compound, functional, remark, log10 k∞ (s⁻¹) at 200 °C, log10 k∞ (s⁻¹) at 300 °C, log10 k∞ (s⁻¹) at 400 °C
gas-phase reaction Sn(OEt)2 → SnH(OEt) + MeCHO, transition-state theory on r²SCAN-D4//PBE0-D3(BJ), not checked against measurements; the saddle lies below the separated products, 0.4, 2.7, 4.3